1. Ba3Sc4O9 (R-3), -3% biaxial strain in the (0001) plane: PBEsol0 calculated bandgap energy 5.66 eV
2. monoclinic benzene (C6H6) (P21/c), +3% biaxial strain in the (001) plane: HSE06+D3 CBM effective mass 1.39 m₀
3. trigonal TiSi3VC5 (P3m1, no. 156), in the unit cell of TiSi3TaC5: LAK magnetic moment 0.07 μ_B/atom
4. C4H8N2O4 (C2/m): HSE06+D3(BJ) formation enthalpy -0.59 eV per atom
5. monoclinic GaSeF (C2/m, no. 12): vdW-DF-cx mean atomic volume 19.5 Å^3/atom
6. trigonal Pb4Mg2Se5Te (P-3m1, no. 164), (11-20) plane strained biaxially by -1.2%: r2SCAN directionally averaged hole effective mass (harmonic mean) 0.166 m₀, strain energy E_s 2.403 meV atom⁻¹, mean in-plane normal stress in the tension-positive convention -1.189 GPa
7. cubic Rb3CrH6 (Fm-3m, no. 225): r2SCAN (remark: without LO-TO splitting) ω_max(Γ) 1589 1/cm
8. tetragonal WTaPd4 (P4/mmm, no. 123): AM05 average DOS within approximately ±0.2 eV of the Fermi level 0.747 states/eV per atom
9. cubic LiSrHfNbO6 (F-43m, no. 216): r2SCAN CBM effective mass 0.52 m₀
10. Nb10W (C2/m): HSE06 calculated bandgap energy 0.00 eV
11. C14H24N2NiO15P4 (C2/c): r2SCAN+rVV10 lattice parameter along the a axis 18.63 Å, cell length b 17.46 Å, unit-cell parameter c 7.168 Å, theoretical density 1.943 g/cm3, mean NN distance 1.171 Å, conventional-cell β 109.5 degrees
12. orthorhombic Lu2Cu2SrPbTe6 (Amm2, no. 38): r2SCAN+rVV10 mean atomic volume 28.2 Å^3/atom
13. monoclinic C4S6 (P2_1/c, no. 14), at p = 6 GPa: rVV10 mean atomic volume 15.3 Å^3/atom
14. TaAg5 (P-62m): r2SCAN theoretical density 11.62 g/cm3, lattice parameter along the a axis 4.949 Å, unit-cell parameter c 4.851 Å, Ag-site bond length averaged over the 12 nearest neighbours 2.897 Å
15. cubic Laves phase Ni2Gd: PBEsol mean atomic volume 14.8 Å^3/atom
16. tetragonal La2Ni4GaAl3 (P-4m2, no. 115): PBEsol formation enthalpy -0.52 eV per atom
17. hexagonal HfCo6Ge6 (P6/mmm, no. 191): optB86b-vdW average DOS within approximately ±0.4 eV of the Fermi level 0.686 states/eV per atom
18. ZnTiO3 (Pnma): r2SCAN VRH shear modulus G 104.0 GPa, Young's modulus E in the Hill approximation 268.8 GPa, polycrystalline Poisson's ratio ν (Hill average) 0.292, polycrystalline longitudinal sound velocity 8.097 km/s, isotropic aggregate V_S 4.387 km/s
19. orthorhombic Ni2Pd4Ge3 (Amm2, no. 38), (001) plane strained biaxially by +2%: SG4 average DOS within approximately ±0.2 eV of the Fermi level 0.322 states/eV per atom
20. rhombohedral K2InBiI6 (R3, no. 146): PBEsol Debye temperature Θ_D from the average sound velocity 92.19 K
21. PbCd3S2Se2 (R3m): r2SCAN CBM effective mass 0.24 m₀
22. rocksalt niobium monocarbide: BLYP (remark: without LO-TO splitting) ω_max(Γ) 471 1/cm; vs experiment: zone-centre TO phonon = 17 THz (zone-centre optical mode, TO and LO not distinguished)
23. hexagonal germania, under uniaxial strain of -1% in the [0001] direction: DD-r2SCANH calculated E_g^dir 7.561 eV; vs experiment: unstrained GeO2 (hexagonal, quartz type, P3121): band gap = 6.6 eV
24. Zn4SeTe2S (Cm), +0.8% uniaxial strain along [001]: optB88-vdW directionally averaged hole effective mass (harmonic mean) 0.257 m₀, strain energy E_s 0.316 meV atom⁻¹, stress along the uniaxial loading direction (positive for tension) 0.508 GPa